First-principles data

compound & system & functional & remark & result \\
\hline
the reaction Ru(chd)(CO)3* → Ru(chd)(CO)2* + CO* on Ru(0001) precovered with 10.1 H per nm² & 1.59 nm² cell, chd: 1,3-cyclohexadiene & harmonic transition-state theory on r2SCAN+rVV10//rev-vdW-DF2 & the same calculation in rev-vdW-DF2 missed its lab check on clean surfaces' barriers; the search may have missed a lower arrangement of the layer; no saddle was found on the path; may be too fast, as any rise to the separated fragments isn't counted & log10 of the reactive sticking coefficient at 300 °C, neglecting site blocking by the layer 0.0 \\
N$_{2}$H$_{4}$* → NH$_{2}$NH* + H* on Mo(110) precovered with 12.5 NH/nm² & cell cross-section 1.12 nm^2 & harmonic transition-state theory on optB88-vdW//rev-vdW-DF2 & the same calculation in rev-vdW-DF2 missed its lab check on clean surfaces' barriers; the barrier may be too high, as the path starts above the reactants' lowest state; any barrier to entering the layer is left out & log10 of the reactive sticking coefficient at 300 °C, neglecting site blocking by the layer -6.5 \\
reaction N2* → 2 N* on Si-terminated tetragonal MoSi2(112) precovered with 16.9 Si per nm² & cell cross-section 1.24 nm^2 & harmonic transition-state theory on optB88-vdW//rev-vdW-DF2 & the same calculation in rev-vdW-DF2 missed its lab check on clean surfaces' barriers; the layer has a lower arrangement that the search missed; the surface itself rearranges; counts from the reactant's rearranged layer & log10 of the reaction probability per gas-surface collision at 300 °C -7.1 \\
reaction AlH2(acac)* → AlH(acac)* + H* on Al/Ir-terminated IrAl(110) & acac: acetylacetonate & harmonic transition-state theory on optB88-vdW//rev-vdW-DF2 & the same calculation in rev-vdW-DF2 missed its lab check on barriers & log10 of the reaction probability per gas-surface collision at 300 °C 0.0 \\
reaction Ni(Me-amd)2* → Ni(Me-amd)* + Me-amd* on Ni-terminated δ-Ni2Si(100) (axes b < a < c) precovered with 6.4 CH3 per nm² & 1.57 nm² cell, Me-amd: N,N'-dimethylacetamidinate & harmonic transition-state theory on RPBE//rev-vdW-DF2 & the barrier may be too high, as the path starts above the reactants' lowest state; the saddle has no imaginary mode on a rigid slab; the surface itself rearranges; the layer rearranges into a higher form than its reference, and a lower one may exist; DFT didn't follow the whole path; the saddle is mainly another motion than the bond's breaking; may be too fast, as any rise to the separated fragments isn't counted & log10 of the reactive sticking coefficient at 300 °C, neglecting site blocking by the layer -32.0 \\
the reaction Rh(acac)3* → Rh(CH3C(O)CHC(CH2)O)(acac)2* + H* on Rh(111) precovered with 5.7 CO per nm² & 1.57 nm² cell, acac: acetylacetonate & harmonic transition-state theory on optB88-vdW//rev-vdW-DF2 & the same calculation in rev-vdW-DF2 missed its lab check on clean surfaces' barriers; any barrier to entering the layer is left out; may be too fast, as any rise to the separated fragments isn't counted & log10 of the reactive sticking coefficient at 300 °C, neglecting site blocking by the layer 0.0 \\
cleavage of AlH(CH$_{3}$)$_{2}$* into AlH(CH$_{3}$)* and CH$_{3}$* on the aluminum-terminated (001) face of theta-CuAl$_{2}$ already bearing 6.8 adsorbed CH$_{3}$ per square nanometer & cell cross-section 1.46 nm^2 & harmonic transition-state theory on optB88-vdW//rev-vdW-DF2 & the same calculation in rev-vdW-DF2 missed its lab check on clean surfaces' barriers; the saddle has no imaginary mode on a rigid slab; the surface itself rearranges; the layer rearranges into a higher form than its reference, and a lower one may exist & log10 of the reactive sticking coefficient at 300 °C, neglecting site blocking by the layer -4.9 \\
decomposition of SiH$_{2}$Cl$_{2}$* to SiHCl$_{2}$* + H* over Co/Si-terminated CoSi(100) in the presence of preadsorbed atomic chlorine (8.5 atoms/nm²) & cell cross-section 1.17 nm^2 & harmonic transition-state theory on RPBE//rev-vdW-DF2 & the surface itself rearranges; getting through the layer probably has a higher barrier & log10 of the reactive sticking coefficient at 300 °C, neglecting site blocking by the layer -25.4 \\
the reaction N2H4* → NH2NH* + H* on Ir(111) precovered with 1.2 (MeCp) per nm² & 1.61 nm² cell & harmonic transition-state theory on optB88-vdW//rev-vdW-DF2 & the same calculation in rev-vdW-DF2 missed its lab check on clean surfaces' barriers; any barrier to entering the layer is left out & log10 of the reactive sticking coefficient at 300 °C, neglecting site blocking by the layer 0.0 \\
reaction Ni(acac)2* → Ni(acac)* + acac* on Al/Ni-terminated NiAl(110) precovered with 12.2 Al per nm² & 1.64 nm² cell, acac: acetylacetonate & harmonic transition-state theory on r2SCAN+rVV10//rev-vdW-DF2 & the same calculation in rev-vdW-DF2 missed its lab check on clean surfaces' barriers; the barrier may be far too high, as the path may not begin at the reactant's lowest pose; the saddle has no imaginary mode on a rigid slab; the saddle is mainly another motion than the bond's breaking; may be too fast, as any rise to the separated fragments isn't counted & log10 of the reaction probability per gas-surface collision at 300 °C 0.0 \\
reaction Al(CH3)2Cl* → Al(CH3)Cl* + CH3* on Al/Co-terminated CoAl(110) precovered with 1.9 (EtCp) per nm² & cell cross-section 1.6 nm^2 & harmonic transition-state theory on r2SCAN+rVV10//rev-vdW-DF2 & the same calculation in rev-vdW-DF2 missed its lab check on clean surfaces' barriers; the slab's lower magnetic state isn't used; may be too fast, as any rise to the separated fragments isn't counted & log10 of the reactive sticking coefficient at 300 °C, neglecting site blocking by the layer 0.0 \\
the reaction TiBr4* → TiBr3* + Br* on Si-terminated C54-TiSi2(111) precovered with 8.8 Br per nm² & 1.36 nm² cell & harmonic transition-state theory on r2SCAN+rVV10//rev-vdW-DF2 & the same calculation in rev-vdW-DF2 missed its lab check on clean surfaces' barriers; the layer has a lower arrangement that the search missed; the barrier may be too high, as the path starts above the reactants' lowest state; the surface itself rearranges; the layer rearranges into a higher form than its reference, and a lower one may exist; the search may have missed a lower arrangement of the layer; may include a further rebuilding of the surface; the layer is metastable; DFT didn't follow the whole path; may be too fast, as any rise to the separated fragments isn't counted & log10 of the reactive sticking coefficient at 300 °C, neglecting site blocking by the layer -25.5 \\